First-principles data

compound	symmetry	case	method	remark	result	observed
Ti4Cu2O	F-43m	Zn substituting for Cu (6-fold site), 1 in 8	PBEsol	-	substitution energy -0.28 eV	-
HAlO2	Cmc2_1, No. 36	V_H[0] defect, under +0.8% of biaxial strain in the (010) plane, 32-atom cell	HSE06@PBE	-	calculated widest gap near the Fermi level 5.318 eV; calculated gap between filled and empty levels 1.738 eV; net spin moment of the cell 0.998 μB; largest spin moment on one atom 0.368 μB	-
ordered Si0.5Ge0.25Sn0.25	P3m1, No. 156	-	r2SCAN	-	volume 24.2 Å³/atom	-
Au-Ga compound AuGa	Pnma, No. 62	-	r2SCAN	-	formation energy -0.23 eV/atom	-
CaNi2Si	P63/mmc	(10-10) surface, 3.4 Å film	PBEsol	-	mean distance to the nearest neighbour 2.398 Å; distance between the film's outermost nuclei 2.137 Å; shortest distance between two atoms 2.285 Å	-
chalcopyrite copper gallium ditelluride	I-42d, No. 122	-	r2SCAN	-	lattice constant a 6.037 Å; lattice constant c 12.00 Å	a = 6.013, c = 11.93 Å (chalcopyrite, 298 K)
Zn5S3Se2	R3m	-	PBEsol	-	volume 20.5 Å³/atom	-
Ga4Al2AsN3P2	C2, No. 5	-	PBE	-	mean distance from As to its 4 nearest neighbours 2.377 Å; mean distance from N to its 4 nearest neighbours 2.029 Å	-
nickel thallium sulfide (Ni2TlS2)	-	(101)-cut slab, about 7 Å thick, with Se for the outermost S	r²SCAN+rVV10	-	density of states within about 0.2 eV of the Fermi level 0.921 states/eV per atom	-
ordered Hf0.5Ti0.5B	P2_1/m, No. 11	O_i[0] defect, 32-atom cell, from the pure elements	PBEsol	doubtful: it includes the strain energy of another functional's geometry	formation energy -3.55 eV	-
ordered Ga0.6Al0.4P0.4As0.6	Imm2, No. 44	Fe_Ga defect (site 2 of 2), 6.67% Fe	PBE	-	lattice constant a 3.975 Å; lattice constant b 19.94 Å; lattice constant c 5.653 Å; mean distance from the doped site to its 4 nearest neighbours 2.370 Å; change in volume per atom -0.357 %	-
ordered YSc0.5In0.5N2 (100)	I-4m2, No. 119	12.0 Å film	PBE0+D3(BJ)	-	ionization potential 4.52 eV	-
Ag-In compound AgIn	P-6m2, No. 187	(11-20) surface plane, 9.5 Å film	PBEsol	doubtful	density of states within about 0.2 eV of the Fermi level 0.345 states/eV per atom	-
HfN	P63/mmc	under -3% of biaxial strain in the (0001) plane	PBE	-	lattice constant a 3.056 Å; lattice constant c 5.535 Å	-
AlBN2	P3m1	(11-20) surface, 4.3 Å film	r2SCAN	-	electron affinity 2.77 eV	-
cesium potassium tin chloride (CsKSnCl6)	F-43m, No. 216	-	PBE+D3	doubtful	hole mass (harmonic mean over directions) 1.560 m_e	-